DFT results

1. CrMnRu (Imma, No. 74): r2SCAN meta-GGA chromium electric field gradient (V_zz) -3.86 ×10²¹ V/m², EFG asymmetry parameter η at the Cr site 0.43, Cr quadrupolar coupling magnitude 14.0 MHz, max. NQR freq. (Cr) 7.22 MHz, manganese electric field gradient (V_zz) -3.67 ×10²¹ V/m², EFG asymmetry parameter η at the Mn site 0.12
2. CsTlCl4 (P2_1/c, No. 14): r²SCAN+rVV10 cesium electric field gradient (V_zz) 1.84 ×10²¹ V/m², EFG asymmetry parameter η at the Cs site 0.96, Cs quadrupolar coupling magnitude 0.153 MHz, max. NQR freq. (Cs) 0.029 MHz, thallium electric field gradient (V_zz) -11.2 ×10²¹ V/m², EFG asymmetry parameter η at the Tl site 0.28
3. MgNi2RhN (P4/mmm, No. 123): r2SCAN meta-GGA magnesium electric field gradient (V_zz) 0.98 ×10²¹ V/m², EFG asymmetry parameter η at the Mg site 0.00, Mg quadrupolar coupling magnitude 4.69 MHz, max. NQR freq. (Mg) 1.41 MHz, nickel electric field gradient (V_zz) 4.79 ×10²¹ V/m², EFG asymmetry parameter η at the Ni site 0.61
4. MgPtGe (Pnma, No. 62): r2SCAN meta-GGA magnesium electric field gradient (V_zz) 1.00 ×10²¹ V/m², EFG asymmetry parameter η at the Mg site 0.35, Mg quadrupolar coupling magnitude 4.83 MHz, max. NQR freq. (Mg) 1.42 MHz, germanium electric field gradient (V_zz) 5.93 ×10²¹ V/m², EFG asymmetry parameter η at the Ge site 0.93
5. K2U(BO3)2 (R-3m, No. 166): r²SCAN+U potassium electric field gradient (V_zz) 1.82 ×10²¹ V/m², EFG asymmetry parameter η at the K site 0.01, K quadrupolar coupling magnitude 2.65 MHz, max. NQR freq. (K) 1.33 MHz, boron electric field gradient (V_zz) 2.68 ×10²¹ V/m², EFG asymmetry parameter η at the B site 0.02
6. Na4Rh3VS8 (R-3m, No. 166): r2SCAN meta-GGA rhodium electric field gradient (V_zz) 1.84 ×10²¹ V/m², EFG asymmetry parameter η at the Rh site 0.19, vanadium electric field gradient (V_zz) 8.76 ×10²¹ V/m², EFG asymmetry parameter η at the V site 0.20, V quadrupolar coupling magnitude 11.0 MHz, max. NQR freq. (V) 2.35 MHz
7. La3NiSn2 (Pnma): r2SCAN meta-GGA nickel electric field gradient (V_zz) 6.72 ×10²¹ V/m², EFG asymmetry parameter η at the Ni site 0.48, Ni quadrupolar coupling magnitude 26.3 MHz, max. NQR freq. (Ni) 13.7 MHz
8. NaLiPaBr6 (P-31c, No. 163): r²SCAN+rVV10 sodium electric field gradient (V_zz) -0.023 ×10²¹ V/m², EFG asymmetry parameter η at the Na site 0.00, Na quadrupolar coupling magnitude 0.058 MHz, max. NQR freq. (Na) 0.029 MHz, lithium electric field gradient (V_zz) -0.009 ×10²¹ V/m², EFG asymmetry parameter η at the Li site 0.00